Simulation summary

PET-OMat-S (machine-learned potential) run on AgNbO3 [Pm-3m] (remark: without LO-TO splitting) finished: ω_max(Γ) = 472 cm-1